Calculated properties

1. unsupported 6-cation-layer (001) slab cleaved from ferroelectric o-Hf0.5Zr0.5O2 (Pca21), polar axis c, Hf and Zr in alternate planes, with 2 × (O added as a peroxide) on each face per 26 Å² cell, faces named by its polarization as cut: PBEsol on r²SCAN+rVV10 geometries (remark: not checked against measurements; the film left that phase as it relaxed, and what it became depends on the search) vacuum level at the polarization's positive face minus that at its negative face 0.02 eV
2. unsupported 8-cation-layer (011) slab cleaved from ferroelectric o-ZrO2 (Pca21), polar axis along c, 3 H2O adsorbed on each surface and 1 H⁺ transferred from the positive to the negative surface per 38 Å² cell: r²SCAN+rVV10 (remark: not checked against measurements; some molecules are loosely bound and turn easily; sensitive to the arrangement of H) vacuum level at the polarization's positive face minus that at its negative face -0.72 eV